HSE06 ΔSCF on r²SCAN geometries gives a Ga atom (with a share of the trapped electrons; neighbours O at 1.88, 1.88 and 2.07 Å; nearest metal In at 2.72 Å; 1.45 Å from the defect) at an O vacancy (charge 0; the missing O was bonded to 2 In and 1 Ga; nearest metals Ga at 1.5 Å, In at 2.4 Å, In at 2.5 Å, Zn at 2.9 Å and Ga at 2.9 Å) in amorphous indium gallium zinc oxide with an atomic ratio of In:Ga:Zn = 2:3:1 (remark: not checked against measurements; a learned potential made the glass) a core-level Ga 2p binding-energy shift (relative to its element's mean in the defect-free film) of -0.66 eV.

HSE06 ΔSCF on r²SCAN geometries gives a Ga atom (with a share of the trapped electrons; neighbours O at 1.90, 1.92 and 1.93 Å; nearest metal Ga at 2.42 Å; 1.56 Å from the defect) at an O vacancy with one H 2.1 Å away (charge -1; as H on metal; the missing O was bonded to 3 Ga; the metals nearest to the vacant site are Ga at 1.4 Å, Ga at 1.6 Å, Ga at 2.2 Å, Ga at 3.2 Å and Ga at 3.6 Å) in amorphous Ga2O3 (remark: not checked against measurements; a learned potential made the glass; metals trap two of the electrons; without the cell's charged background, about 0.2 eV higher per unit of positive charge) a core-level Ga 2p binding-energy shift (relative to its element's mean in the defect-free film) of -0.54 eV.

PBEsol ΔSCF on HSE06 geometries gives a Ga atom (bonded to 3 N at 1.96 to 2.00 Å; 1.9 Å from the defect's centre; 0.9 Å into the Al0.25Ga0.75N from the interface at the N face (000-1) of GaN) at an N vacancy (charge 0; spin moment 1 μB; 1.6 Å into the Al0.25Ga0.75N from the interface at the N face (000-1) of GaN) in a stack of Al0.25Ga0.75N/GaN(0001) with the Al0.25Ga0.75N coherently strained to the substrate (remark: atoms' shifts narrowly missed their lab check; one small model of the interface; the alloy is an ordered stand-in; the mean of any spin-split line; includes this model's interface dipole) a core-level Ga 2p binding-energy shift (relative to the mean line inside the GaN without the defect) of -0.26 eV.

HSE06 ΔSCF on r²SCAN geometries gives a Ga atom (with a share of the trapped electrons; neighbours O at 1.88, 1.93 and 1.95 Å; nearest metal Zn at 2.42 Å; 2.78 Å from the defect) at interstitial H (charge -1; as a hydroxyl; nearest metals Ga at 2.4 Å, Ga at 2.6 Å, Ga at 2.8 Å, Ga at 2.9 Å and Ga at 3.1 Å) in amorphous Ga-Zn-O with Ga:Zn = 2:1 (remark: not checked against measurements; a learned potential made the glass; metals trap two of the electrons; without the cell's charged background, about 0.2 eV higher per unit of positive charge) a core-level Ga 2p binding-energy shift (relative to its element's mean in the defect-free film) of -1.13 eV.

HSE06 ΔSCF on r²SCAN geometries predicts that a Ga atom (with a share of the trapped electrons; neighbours O at 1.88, 1.89 and 1.95 Å; nearest metal Zn at 2.46 Å; 1.91 Å from the defect) at an O vacancy (charge 0; the missing O was bonded to 1 Ga and 3 Zn; nearest metals Zn at 1.2 Å, Ga at 1.9 Å, Zn at 2.3 Å, Zn at 2.6 Å and Zn at 3.6 Å) in amorphous In-Ga-Zn oxide (In:Ga:Zn = 2:1:2) (remark: not checked against measurements; a learned potential made the glass) has a core-level Ga 2p binding-energy shift (relative to its element's mean in the defect-free film) of -0.81 eV.

r²SCAN ΔSCF predicts that the nearest metal to an H on metal at an O vacancy holding two H (charge +2) in amorphous Ga-Zn-O with Ga:Zn = 1:2 (remark: not checked against measurements; a learned potential made the glass; without the cell's charged background, about 0.2 eV higher per unit of positive charge) has a core-level Ga 2p binding-energy shift (relative to its element's mean in the defect-free film, mean over 4 sites where that is Ga) of 0.41 eV, a core-level Ga 2p binding-energy shift (relative to its element's mean in the defect-free film, lowest of 4 sites where that is Ga) of -0.02 eV and a core-level Ga 2p binding-energy shift (relative to its element's mean in the defect-free film, highest of 4 sites where that is Ga) of 0.94 eV.

r²SCAN ΔSCF gives a Ga atom (neighbours O at 1.80, 1.85, 1.87 and 1.93 Å; nearest metal In at 3.11 Å; 2.45 Å from the defect) at interstitial H (charge +1; as a hydroxyl; nearest metals Ga at 2.4 Å, Zn at 2.7 Å, In at 2.7 Å, Ga at 2.8 Å and In at 3.2 Å) in amorphous In-Ga-Zn oxide (In:Ga:Zn = 3:2:1) (remark: not checked against measurements; a learned potential made the glass; without the cell's charged background, about 0.2 eV higher per unit of positive charge) a core-level Ga 2p binding-energy shift (relative to its element's mean in the defect-free film) of 0.42 eV.

LAK ΔSCF on r²SCAN geometries predicts that a Ga atom (with a share of the trapped electrons; neighbours O at 1.87, 1.87 and 1.94 Å; nearest metal Ga at 2.39 Å; 1.63 Å from the defect) at an O vacancy with one H 2.2 Å away (charge -1; as H on metal; the missing O was bonded to 2 Ga and 1 Zn; the metals nearest to the vacant site are Ga at 1.6 Å, Ga at 1.7 Å, Zn at 2.4 Å, Ga at 3.0 Å and Ga at 3.1 Å) in amorphous Ga-Zn oxide (Ga:Zn = 5:1) (remark: not checked against measurements; a learned potential made the glass; metals trap two of the electrons; without the cell's charged background, about 0.2 eV higher per unit of positive charge) has a core-level Ga 2p binding-energy shift (relative to its element's mean in the defect-free film) of -0.27 eV.